DFT results

Q: What does DFT-r2SCAN give for SrPb3S4 [R-3m] (+1% uniaxial strain along [1-100], other dimensions held)?
A: The calculated band gap is 1.26 eV.

Q: What does HSE06+D3(BJ) give for triclinic NbN<sub>2</sub>F<sub>4</sub> [P-1]?
A: The energy of formation is -2.02 eV/atom.